perovskite SrTiO3 with 1 La for Sr and 1 Al for Ti in 4 formula units, lowest arrangement found, (001) film clamped to the lattice of LaNiO3, space group P2, pseudocubic axes a ≤ b, single domain at 0 K and fixed strain by r2SCAN+rVV10 with PBEsol's Born charges and ε∞ (remark: this method missed its lab check; for one orientation of the dopants; r2SCAN+rVV10 missed a lab check of how strain shifts anatase's soft mode; omits the quantum motion that keeps real SrTiO3 non-polar) → induced OOP polarization at 1 MV/cm (dielectrically softer sense) 6.34 μC cm⁻², capacitive energy density at 1 MV/cm (E ⊥ film plane, softer bias direction) 3.11 J/cm³
first TS on the Si–O cleavage pathway for water attack on the SiO2 model cluster Si(OSiH3)2F-OSiH3 in aqueous solution, 3 further explicit waters, in pure water, associative path; at this point: Si-O forms by B3LYP-D4/C-PCM → Si–O distance to the leaving group 1.633 Å, abs(ν_imag) 120 cm^-1, forming Si–O bond distance 2.320 Å, bond angle between the attacking and departing groups 81 deg
beta-gallium(III) oxide, As_O defect, O site in a shell of 4 Ga, mean radius 2.01 Å, charge states +3 and +2 with net moments of 0 μB and 1 μB respectively, the +2 state being metastable by DD-r2SCAN + one-dimensional multiphonon theory with HSE06 coupling (remark: it has rearranged away from the named sites; one charge is never the lowest (negative U); the carrier changes its orbital on the way; from an extrapolated curve; other routes probably dominate; such values missed their lab check badly, and real capture can be far faster) → electron capture cross-section σ_n at 300 K via direct multiphonon emission, defect charge q = +3 before capture 8.6e-15 cm²
gaseous TaCl5(C2H4), name: pentachloro(ethylene)tantalum by ωB97X-D3(BJ) → Ta Hirshfeld charge 0.58 e, least positive chlorine partial atomic charge (Hirshfeld) -0.15 e, highest net charge on an individual chlorine atom from Hirshfeld population analysis -0.07 e, Hirshfeld charge on the C2H4 ligand 0.09 e
isolated neutral H–Ta diatomic system, lowest state found, a positive value means Ta is the positive end of the dipole by scalar-relativistic r2SCAN → μ(R = 0.7 Å) 0.51 D, μ(R = 0.8 Å) 0.67 D, μ(R = 0.9 Å) 0.78 D, μ(R = 1 Å) 0.91 D, μ(R = 1.1 Å) 1.00 D, μ(R = 1.2 Å) 1.07 D
amorphous InGaZnO4 (cooled at 270 K/ps), O atom (neighbours Ga at 1.83 Å (which has 4 O), Ga at 1.87 Å (4 O), In at 2.16 Å (5 O); 2.41 Å from the defect) at an O vacancy (charge +2; the missing O was bonded to 3 In and 1 Ga; nearest metals In at 2.2 Å, In at 2.3 Å, Ga at 2.3 Å, In at 2.7 Å and In at 3.4 Å) by DFT-r2SCAN (remark: such values missed their lab check; a learned potential made the glass; the structure isn't a minimum in HSE06) → ¹⁷O quadrupole coupling C_Q (eQV_zz/h) 5.73 MHz, electric field gradient asymmetry parameter 0.14
reaction 5 Al(N(CH3)2)3(g) + Ti(N(CH3)2)2Cl2(g) → Al3Ti(s) + 2 AlCl(g) + 17 CH3NCH2(g) + 17/2 H2(g) by RPBE//rev-vdW-DF2 (remark: this method missed its lab check, putting depositions too far uphill) → reaction energy (electronic) 22.21 eV, Δ_rG at 200 °C, p_i = 1 bar for every gas 3.83 eV, Δ_rG at 300 °C, p_i = 1 bar for every gas 0.64 eV, Δ_rG at 400 °C, p_i = 1 bar for every gas -2.56 eV
α-cristobalite SiO2(101) with 4.9 Q³ silanols/nm², Ge atom (in C6H20GeHfN3O3; bonded to 3 O, and to O of the surface) of the adsorbed product of the step Ge-O-H* + Hf(NMe2)4 → Ge-O-Hf(NMe2)3* + HNMe2 (earlier: GeCl4 binds at O-H and loses Cl as HCl, then H2O replaces the grafted group's Cl with OH, releasing HCl (three times)), surface coverage 0.61 nm⁻² by PBEsol ΔSCF on r2SCAN+rVV10 geometries (remark: not checked against measurements; a 3p hole stands in for the 3d one; the product may have lower forms) → Ge 3d5/2 CLS relative to Ge coordinated to 4 Cl in an isolated GeCl4 molecule -2.11 eV
hafnia (space group #29), Sn_Hf defect by r2SCAN with HSE06 band edges (remark: a further charge may be stable) → highest stable charge state 0.00 e, lowest stable charge state -2 e
Cl_O in free-standing monolayer SnO by r2SCAN+rVV10 (remark: the same atoms are lower as another defect; a lower bound, as the guest's own compounds aren't counted; not checked against measurements) → E_f (q = 0, Sn-rich, μ_Cl from Cl2 gas) 0.26 eV, E_f (q = 0, O-rich, μ_Cl from Cl2 gas) 2.89 eV
dissociation step *CH2CO → *CH2 + *CO on the (111) facet of Mo by RPBE//rev-vdW-DF2 → barrier height from the adsorbed reactant to the transition state 0.74 eV, apparent activation barrier, referenced to the gas-phase reactant -1.15 eV
Si32C16O48H32 supercell representing OSG (SiCOH) with one CH2 bridge per three oxygen bridges, reaction Si-O + HCl → Si-Cl + H-O of one molecule with one Si-O bond, averaged over 3 representative bonds by PBE0-D3(BJ) on r2SCAN+rVV10 geometries (remark: the same calculation in r2SCAN+rVV10 missed its lab check on reaction energies; the glass is a bond-switching model; at some sites the attacked bond doesn't fully break) → ΔE_r with respect to the isolated gas molecule and the empty glass host (exothermic if < 0) 1.09 eV